Computed values

## rhombohedral Ga₅N₂P₂As (No. 160)
r2SCAN results
energy of formation: -0.3 eV/atom

## orthorhombic ScW₅ (No. 65)
HSE06 results
density of states within about 0.2 eV of the Fermi level: 0.530 states/eV per atom

## tetragonal NiPtAl₂ (No. 123), -1.6% uniaxial deformation along [001]
PBEsol+DMFT results
calculated band gap: 0.0 eV

## cubic NbV₃C₄ (No. 221)
r2SCAN results
bulk modulus: 312 GPa

## orthorhombic Pt₂Rh₃Au₄ (No. 42)
PBEsol results
remark: doubtful
density of states within about 0.4 eV of the Fermi level: 1.309 states/eV per atom

## rhombohedral ordered GaP₀.₂As₀.₈ (No. 160)
r2SCAN results
hole mass (harmonic mean over directions): 0.149 m_e

## rhombohedral LiRhSe₂ (No. 166)
HSE06 results
elastic Debye temperature: 268.8 K

## monoclinic Na₂LaBiS₄ (No. 10)
HSE06 results
calculated smallest direct gap: 2.878 eV

## trigonal lithium aluminum disulfide (No. 164)
PET-MAD-S 1.6 (machine-learned potential) results
energy of formation: -1.4 eV/atom

## orthorhombic GaAl₃N₃P (No. 38), pressurized to 1.5 GPa
r2SCAN+D3(BJ) results
volume: 13 Å³/atom

## orthorhombic Rb₂K₂Au₄Se₃S (No. 44)
LDA results
remark: doubtful: it includes the strain energy of another functional's geometry
energy of formation: -0.7 eV/atom

## InGa3Te3S (P3m1)
r2SCAN+D3(BJ) results
lowest optical phonon at the zone centre (negative if imaginary): 17.34 cm⁻¹

## orthorhombic Ba₆SrCa₂Zn₃ (No. 35), (001) plane strained biaxially by -1.5%
HSE06 results
density of states within about 0.4 eV of the Fermi level: 0.985 states/eV per atom
energy relative to the unstrained cell: 1.834 meV/atom
mean in-plane stress, positive in tension: -0.452 GPa

## tetragonal tungsten trioxide (No. 129), (100) plane strained biaxially by -2.4%
rev-vdW-DF2 results
highest zone-centre vibration of the computed cell: 1072 cm⁻¹
energy relative to the unstrained cell: 13.56 meV/atom
mean in-plane stress, positive in tension: -6.767 GPa

## hexagonal copper(II) sulfide (No. 186), (0001) plane strained biaxially by +2.4%
AM05 results
density of states within about 0.4 eV of the Fermi level: 0.816 states/eV per atom

## rhombohedral Zr₄CN₃ (No. 166), pressurized to 9 GPa
PET-MAD-S 1.6 (machine-learned potential) results
volume: 12 Å³/atom